Calculated properties

Crystal, Symmetry, Theory, Remark, Highest Γ-point phonon frequency [cm^-1]
Ta3Ru2Rh2Co5, Pmm2, MACE-MPA-0 (machine-learned potential), without LO-TO splitting, 226